DFT results

r2SCAN+rVV10 run on H-covered Si(111) surface, apart from the reacting sites, reaction B2H6(g) → BH3* + BH3(g) (dissociative adsorption) at two neighbouring top atoms (bare Si and bare Si), 1.15 nm² cell (remark: the saddle covers only part of the step) finished: d(B–Si) at the TS (bond formed) = 2.21 Å, TS bond length of the B–B bond that is cleaved = 1.92 Å, R(B-H) in the transition-state geometry, shorter of the two bonds broken = 1.32 Å, transition-state interatomic distance of the B–H bond broken in the reaction, larger of two values = 1.77 Å, lower bound on the magnitude of the imaginary frequency at the transition state = 420 cm-1
scalar-relativistic r2SCAN run on isolated As⁰–W⁰ atom pair, lowest electronic state found, spin-unrestricted finished: difference between the numbers of majority- and minority-spin electrons at 0.8 Å = 1, difference between the numbers of majority- and minority-spin electrons at 0.9 Å = 1, difference between the numbers of majority- and minority-spin electrons at 1 Å = 1, difference between the numbers of majority- and minority-spin electrons at 1.1 Å = 1, difference between the numbers of majority- and minority-spin electrons at 1.3 Å = 3, difference between the numbers of majority- and minority-spin electrons at 1.4 Å = 3
LDA run on wurtzite GaN alloyed with Y at 33.3% of the cation sites, (0001) film at +1% biaxial strain, one quasi-random Ga32Y16N48 cell, single domain (remark: the same calculation in r2SCAN+rVV10 missed its lab check) finished: piezoelectric modulus d33,f of a laterally clamped film along the surface normal = 10.51 pm/V
r2SCAN-D4/SMD//B3LYP-D4 run on Si-Ge bond rupture by the OH⁻ anion in aqueous media for the native-oxide-capped SiGe cluster model Si(OSiH3)3-GeH3, 3 further explicit waters, etchant at 1 mol/L, associative path (remark: this method missed its lab check; ωB97M-V's barriers for Ge and SiGe are far above those from measured etch rates) finished: Gibbs energy of activation at 25 °C taken as the largest increase from the reactants or any preceding minimum = 41.9 kJ mol⁻¹, log₁₀(k_TST/s⁻¹) per bond (25 °C, [etchant] = 1 M) = 5.5
transition-state theory on rev-vdW-DF2//r2SCAN+rVV10 run on bare TiN(100), RuO4 adsorbed on a full inhibitor layer of butanethiol (bound by BuSH → C4H9S* + ½ H2; 5.6 per nm²), 1.78 nm² cell, gas at 10 Pa (remark: not checked against measurements; the reference layer relaxed to a lower form; with estimated vibrations) finished: log10 of the fractional coverage of physisorbed or chemisorbed intact molecules in equilibrium with the gas at 250 °C, not counting reactions = -7.7
HSE06 on r2SCAN+rVV10 geometries run on wurtzite-type AlN with zinc substituted on 16.7% and silicon on 16.7% of the cation sites, stress-free, one quasi-random Al32Zn8Si8N48 cell, lowest unconstrained path found for polarization reversal in 48 formula units (remark: not checked against measurements) finished: barrier height for polarization switching = 90.3 meV per formula unit
r2SCAN run on vacancy-compensated In-doped Pca2₁ ZrO2, In on 6.25% of cation sites and vacancies on 1.56% of O sites, (111) film at +2% biaxial strain, one quasi-random Zr30In2O63 cell, single domain, axis 1 the long one and 3 along the polarization as counted from fluorite (remark: not checked against measurements) finished: piezoelectric coefficient e33 = -1.42 C/m², piezoelectric coefficient e31 = -2.83 C/m², piezoelectric coefficient e32 = -2.11 C/m², piezoelectric coefficient e15 = -0.37 C/m², piezoelectric coefficient e24 = 0.69 C/m²
r2SCAN+rVV10 run on La/Gd co-doped ZrO2 (6.25/6.25 cat.%, antipolar o-phase, Pbca) with 3.12% of its O sites vacant for charge balance, stress-free, one quasi-random Zr28La2Gd2O62 cell (remark: not checked against measurements) finished: min(apc, bpc, cpc) = 5.142 Å, second-longest pseudocubic lattice parameter = 5.156 Å, longest pseudocubic lattice parameter = 5.269 Å
r2SCAN+rVV10 run on 2-atom In cluster on bare NiSi(010), in the setting Pnma, whose b is the shortest axis, lowest form found, unreacted with the surface (remark: this method missed its lab check; the thin slab distorts; the surface is metastable, as it has a lower form) finished: binding energy per atom relative to isolated adatoms (positive = bound) = -0.07 eV, energy required to detach a single atom from the cluster onto the bare surface as an isolated adatom = -0.13 eV, binding energy per atom relative to free atoms (positive = bound) = 3.40 eV
HSE06 ΔSCF on r2SCAN+rVV10 geometries run on β-Si3N4(0001) with 6.0 NH2 and 6.0 NH per nm², Cl atom (in Cl4Mo; bonded to Mo; one of 4 alike) of the adsorbed product of the step N-H* + MoCl5 → N-MoCl4* + HCl, coverage 0.67 per nm² (remark: its lab check passed, but had no case like this; the product may have lower forms) finished: EB(Cl 2p3/2) (adsorbate-free surface E_vac = 0, calibrated to one experimental line) = 201.74 eV
r2SCAN+rVV10 run on fluorinated monoclinic ZrO2(-111) surface at a F coverage of 18.0 nm⁻², reaction ZrCl3* + F* + HCl(g) → ZrCl4* + HF(g) at a top Zr atom (originally bonded to already come out onto the surface, 6.4 Å from its site, and has 6 F), in a rebuilt form of the surface, 1.33 nm² cell (remark: not checked against measurements; a state may be metastable; the surface has many rebuilt forms, and lower ones may exist; the surface is metastable, as it has a lower form) finished: reaction energy of the ligand's uptake = 0.50 eV
PBEsol run on perovskite SrTiO3 with 4 Ba for Sr in 8 formula units, one quasi-random cell, (001) film at +3% biaxial strain, space group Ama2, pseudocubic axes a ≤ b (remark: not checked against measurements; for one orientation of the dopants; the cell is polar, so this may be a frozen ferroelectric's response; omits the quantum motion that keeps real SrTiO3 non-polar; includes local shifts around the defects) finished: point-charge polarization with formal ionic charges = 32.7 μC/cm2
HSE06 run on baddeleyite-type hafnium oxide, silver hopping between interstitial positions, path: the lowest for long-range travel, charge +1 (remark: a rival form or path lies close; not checked against measurements) finished: lowest principal value of the migration dipole tensor, P_saddle − ⟨P_ground⟩ with the ground state averaged over its orientations (positive when it dilates the lattice) = 1.4 eV, ΔP2 (ΔP1 ≤ ΔP2 ≤ ΔP3), principal values of the saddle-point elastic dipole minus the orientation-averaged ground-state dipole, positive = expansive = 10.7 eV, ΔP_max, largest principal elastic dipole of the transition state after subtracting the orientation-averaged ground-state dipole (positive for dilatation of the crystal) = 16.7 eV
r2SCAN+rVV10 run on AlN(10-10), with one OH on each top Al and one H on each top N, after adsorbing 8.6 HF per nm², removal of one surface atom as NH3(g), 0.93 nm² cell (remark: not checked against measurements; a rebuilt layer, which a real surface needn't reach; an upper bound; the starting surface has a lower form) finished: removal energy of the most easily removed site found, with surface species providing any ligands = 0.49 eV
r2SCAN+rVV10//rev-vdW-DF2 run on loss of one I atom from adsorbed SiI4 to the surface, forming SiI3* and I*, on Si-terminated TiSi2 (C54) (111) (remark: the same calculation in rev-vdW-DF2 missed its lab check; the saddle is mainly another motion than the bond's breaking) finished: reaction barrier measured from the adsorbed reactant = 0.18 eV, energy of the activated complex relative to the reactant in the gas phase = -0.55 eV
ωB97M-V without VV10//ωB97X-D3(BJ) run on gaseous GeH2(NMe2)2, name: bis(dimethylamino)germane finished: molecular dipole moment = 0.10 D